Computed values

Calculations on Ga2Te2ClBr [#2] (P-1 order with 50% unlike pairs) with rVV10 yield a ΔHf of -0.68 eV per atom.